Computed values

Crystal & System & Method & Remark & Result \\
\hline
CH$_3$* → CH$_2$* + H* on CH$_3$-precovered Rh(111) (6.0 CH$_3$/nm²) & surface cell area 1.01 nm² & rev-vdW-DF2 & this method missed its lab check on clean surfaces' barriers; the search may have missed a lower arrangement of the layer & activation energy from the adsorbed reactant 0.41 eV; E$_a$,rev (from separately adsorbed products) 0.56 eV; ΔΔE_TS (covered − clean, each vs. gas phase) 0.17 eV \\
cerium-doped HfO$_2$ in the polar Pca2_1 phase, Ce on 6.25% of cation sites & biaxially strained (+3%) (111) film, single Hf$_{30}$Ce$_2$O$_{64}$ SQS, coherent polarization reversal by exchange of the polar and nonpolar spacer layers & r2SCAN+rVV10 & not checked against measurements & switching barrier E$_b$ 40.5 meV per formula unit; end-point energy difference of the switching path (final minus initial) at fixed dopant arrangement 0.0 meV per formula unit; c-axis spontaneous polarization, half the polarization change on switching 42.6 μC/cm²; P$_s$ along the film normal 24.0 μC/cm² \\
amorphous layers of HfO$_2$ and SiO$_2$ between TiN(001) contacts with 1.7 × 10¹⁴ cm⁻² of additional oxygen & Ti atom (bonded to 5 N at 1.91 to 2.21 Å; 2.0 Å from the defect's centre; in the electrode's outer plane against the amorphous HfO2) at an O vacancy (2.1 Å into the amorphous HfO2 from the electrode's outer plane) in a stack & PBEsol ΔSCF on r2SCAN geometries & atoms' shifts narrowly missed their lab check; one small model of the interface; includes a wider rearrangement of the stack; atoms move off their sites & Ti 2p core-level shift relative to the same atom in the defect-free structure -0.11 eV; Ti 2p ΔBE, initial-state part (with defect minus without, same atom) -0.39 eV; core-hole screening contribution to the Ti 2p shift with respect to the same atom in the absence of the defect 0.28 eV \\
reaction Hdmpd* → dmpd* + H* on Ru(10-11) & Hdmpd: 2,4-dimethyl-1,3-pentadiene, dmpd: 2,4-dimethylpentadienyl & harmonic transition-state theory on optB88-vdW//rev-vdW-DF2 & the same calculation in rev-vdW-DF2 missed its lab check on barriers & log10 of the forward rate coefficient in s⁻¹ at 200 °C 8.9; log10 of the forward rate coefficient in s⁻¹ at 300 °C 9.6; log10 of the forward rate coefficient in s⁻¹ at 400 °C 10.1; log10 of the reverse rate constant in s⁻¹ at 300 °C, per site at unit coverages 4.9; log10 of the reactive sticking probability at 300 °C 0.0 \\